Calculated properties

HSE06 hybrid DFT predicts that La2FeAlSe6 [Fm-3m] (remark: doubtful: the run may have ended in a false, metastable or unconverged electronic or spin state) has a magnetization M of 0.50 Bohr magnetons per atom.
AK13 gives Cs2Sn2STe2 [C2/m, monoclinic] a hole effective mass (harmonic mean over directions) of 0.227 m_e.